| crystal | theory | remark | result |
|---|---|---|---|
| glassy Zr–W–Ni (58 at.% Zr, 28 at.% W and 14 at.% Ni) | r2SCAN meta-GGA | a learned potential made the glass | density ρ 9.659 g cm⁻³; mean coordination 12.5; mean bond length 3.035 Å; energy of formation from the elements 0.0839 eV/atom |
| Sn0.46In0.27Zr0.27Ox glass | r2SCAN+rVV10 | a learned potential made the glass | density ρ 6.302 g cm⁻³; Young's modulus E 129 GPa; average cation coordination 6.00; mean bond length 2.114 Å; energy of formation from the elements -2.29 eV/atom |
| Bi0.53Pb0.28Al0.19Ox glass | r2SCAN+rVV10 | a learned potential made the glass | density ρ 7.701 g cm⁻³; Young's modulus E 41.4 GPa; average cation coordination 4.57; mean bond length 2.208 Å; energy of formation from the elements -1.64 eV/atom |
| amorphous Hf36Zr28Y20Sc16 oxide | r2SCAN+rVV10 | a learned potential made the glass | density ρ 6.656 g cm⁻³; Young's modulus E 132 GPa; average cation coordination 6.35; mean bond length 2.154 Å; energy of formation from the elements -3.75 eV/atom |
| amorphous Sb13Ga11Ge8Se68 | a learned potential | - | density ρ 4.645 g cm⁻³; number density n 33.70 atoms/nm³; mean coordination number ⟨r⟩ 2.642 |
| Sn0.66Ga0.34Ox glass | r2SCAN+rVV10 | a learned potential made the glass | density ρ 6.138 g cm⁻³; Young's modulus E 124 GPa; average cation coordination 5.45; mean bond length 2.019 Å; energy of formation from the elements -1.81 eV/atom |
| Al0.61Mg0.17B0.14Si0.08Ox glass | r2SCAN+rVV10 | a learned potential made the glass | density ρ 2.880 g cm⁻³; Young's modulus E 119 GPa; average cation coordination 4.33; mean bond length 1.792 Å; energy of formation from the elements -3.06 eV/atom |
| Zr0.5Ta0.28Nb0.22Ox glass | r2SCAN+rVV10 | a learned potential made the glass | density ρ 5.976 g cm⁻³; Young's modulus E 98.0 GPa; average cation coordination 6.13; mean bond length 2.061 Å; energy of formation from the elements -3.27 eV/atom |
| Al0.29Hf0.28Y0.22Zr0.21Ox glass | r2SCAN+rVV10 | a learned potential made the glass | density ρ 6.174 g cm⁻³; Young's modulus E 140 GPa; average cation coordination 5.97; mean bond length 2.099 Å; energy of formation from the elements -3.62 eV/atom |
| Si-Ba-Ca-O-N glass (cation ratio Si:Ba:Ca = 56:31:13, N/(N+O) = 0.14) | r2SCAN+rVV10 | a learned potential made the glass | density ρ 3.786 g cm⁻³; Young's modulus E 65.3 GPa; average cation coordination 5.33; mean bond length 2.263 Å; energy of formation from the elements -2.90 eV/atom |
| Si0.42Al0.34Sr0.24Ox glass | r2SCAN+rVV10 | a learned potential made the glass | density ρ 3.081 g cm⁻³; Young's modulus E 73.6 GPa; average cation coordination 4.72; mean bond length 2.008 Å; energy of formation from the elements -3.17 eV/atom |
| Hf0.45Y0.31Zr0.24Ox glass | r2SCAN+rVV10 | a learned potential made the glass | density ρ 7.241 g cm⁻³; Young's modulus E 132 GPa; average cation coordination 6.41; mean bond length 2.174 Å; energy of formation from the elements -3.76 eV/atom |